Calculations on the half-Heusler YPtSb (110)/thortveitite-type In$_{2}$Si$_{2}$O$_{7}$ (010) interface with r2SCAN+rVV10 with HSE06 band edges yield a valence offset (film less substrate) of 3.85 eV and a conduction offset (film less substrate) of -0.28 eV.
With r2SCAN+rVV10 with HSE06 band edges, we obtain for the zinc-blende ZnTe (110)/cubic Lu$_{2}$O$_{3}$ (110) interface a valence offset (film less substrate) of 2.43 eV and a conduction offset (film less substrate) of -1.25 eV.
With r2SCAN+rVV10 with HSE06 band edges, we obtain for the tetragonal Th$_{2}$N$_{2}$Te (101)/cubic AlAs (110) interface a valence offset (film less substrate) of 1.28 eV and a conduction offset (film less substrate) of 1.35 eV.
With r2SCAN+rVV10, we obtain for the cubic InP (110)/cubic CuBr (110) interface (remark: not checked against measurements) a valence offset (film less substrate) of -0.51 eV and a conduction offset (film less substrate) of -0.33 eV.
With r2SCAN+rVV10 with HSE06 band edges, we obtain for the γ-AgI (110)/cubic AlAs (110) interface a valence offset (film less substrate) of -0.34 eV and a conduction offset (film less substrate) of -0.05 eV.
With r2SCAN+rVV10 with HSE06 band edges, we obtain for the monoclinic HfS$_{3}$ (001)/tetragonal Ba$_{4}$As$_{2}$O (001) interface a valence offset (film less substrate) of -1.62 eV and a conduction offset (film less substrate) of -0.81 eV.
Calculations on the tetragonal AgInS$_{2}$ (101)/antifluorite Mg$_{2}$Si (110) interface with r2SCAN+rVV10 with HSE06 band edges yield a valence offset (film less substrate) of -1.33 eV and a conduction offset (film less substrate) of -0.41 eV.
Calculations on the orthorhombic GeS (001)/tetragonal HgCdTe$_{2}$ (112) [zincblende (110)] interface with r2SCAN+rVV10 with HSE06 band edges yield a valence offset (film less substrate) of 0.28 eV and a conduction offset (film less substrate) of 1.53 eV.
Calculations on the rock-salt MgO (100)/hexagonal MoTe$_{2}$ (0001) interface with r2SCAN+rVV10 with HSE06 band edges yield a valence offset (film less substrate) of -1.24 eV and a conduction offset (film less substrate) of 4.24 eV.
With DFT-HSE06, we obtain for the tetragonal ZnSiAs$_{2}$ (110)/tetragonal AlInP$_{2}$ (100) [zincblende (110)] interface, lattice match 2 (remark: not checked against measurements) a valence offset (film less substrate) of 0.51 eV and a conduction offset (film less substrate) of 0.02 eV.
Calculations on the tetragonal NbO$_{2}$ (100)/orthorhombic SrZnO$_{2}$ (001) interface with r2SCAN+rVV10 with HSE06 band edges yield a valence offset (film less substrate) of 1.97 eV and a conduction offset (film less substrate) of -0.37 eV.
Calculations on R-3 La4Ti3O12(01-12) on C2/m Ga2O3(100) with r2SCAN+rVV10 with HSE06 band edges yield a valence offset (film less substrate) of 0.54 eV and a conduction offset (film less substrate) of 0.87 eV.
With r2SCAN+rVV10 with HSE06 band edges, we obtain for the monoclinic ScAl$_{3}$N$_{4}$ (010) [wurtzite (11-20)]/ferroelectric orthorhombic HfO$_{2}$ (210) interface a valence offset (film less substrate) of 1.60 eV and a conduction offset (film less substrate) of 0.60 eV.
With r2SCAN+rVV10 with HSE06 band edges, we obtain for the trigonal Rb$_{2}$PtC$_{2}$ (10-10)/monoclinic HfSe$_{3}$ (001) interface a valence offset (film less substrate) of 1.14 eV and a conduction offset (film less substrate) of 1.80 eV.
Calculations on the cubic ZnSe (110)/tetragonal AlGaAs$_{2}$ (100) [zincblende (110)] interface, lattice match 3 with r2SCAN+rVV10 with HSE06 band edges (remark: this method missed its lab check) yield a valence offset (film less substrate) of -0.78 eV and a conduction offset (film less substrate) of -0.19 eV.
Calculations on the cubic K$_{2}$O (110)/tetragonal PdS (101) interface with r2SCAN+rVV10 with HSE06 band edges yield a valence offset (film less substrate) of -0.04 eV and a conduction offset (film less substrate) of 2.30 eV.
With r2SCAN+rVV10 with HSE06 band edges, we obtain for Fm-3m YN(100) on P42/mnm TiO2(100) a valence offset (film less substrate) of 2.87 eV and a conduction offset (film less substrate) of 0.56 eV.
Calculations on the cubic Ge (100)/tetragonal PbTiO$_{3}$ (100) interface with r2SCAN+rVV10 with HSE06 band edges yield a valence offset (film less substrate) of 2.38 eV and a conduction offset (film less substrate) of 0.19 eV.
With r2SCAN+rVV10, we obtain for I-42d CdSnP2(100) on I-42d CuAlTe2(001), fit 2 (remark: not checked against measurements) a valence offset (film less substrate) of -0.84 eV and a conduction offset (film less substrate) of -1.57 eV.
Calculations on the rhombohedral GeTe (11-20)/monoclinic B$_{4}$C (010) interface with r2SCAN+rVV10 with HSE06 band edges yield a valence offset (film less substrate) of 1.61 eV and a conduction offset (film less substrate) of -1.47 eV.
With r2SCAN+rVV10 with HSE06 band edges, we obtain for the tetragonal ZnSnP$_{2}$ (100)/tetragonal Sr$_{2}$TiO$_{4}$ (001) interface a valence offset (film less substrate) of 2.55 eV and a conduction offset (film less substrate) of 0.73 eV.
Calculations on the cubic InAs (110)/tetragonal InGaSb$_{2}$ (100) [zincblende (110)] interface with r2SCAN+rVV10 with dielectric-dependent hybrid r2SCAN band edges (remark: not checked against measurements) yield a valence offset (film less substrate) of -0.67 eV and a conduction offset (film less substrate) of -0.44 eV.
With r2SCAN+rVV10 with HSE06 band edges, we obtain for the rhombohedral NiCl$_{2}$ (0001)/trigonal Nd$_{2}$O$_{2}$S (0001) interface (remark: 4f levels left out) a valence offset (film less substrate) of -2.56 eV and a conduction offset (film less substrate) of -2.22 eV.
With r2SCAN+rVV10 with dielectric-dependent hybrid r2SCAN band edges, we obtain for the cubic InSb (100)/chalcopyrite ZnSnSb$_{2}$ (100) interface, lattice match 3 (remark: not checked against measurements) a valence offset (film less substrate) of -0.13 eV and a conduction offset (film less substrate) of -0.39 eV.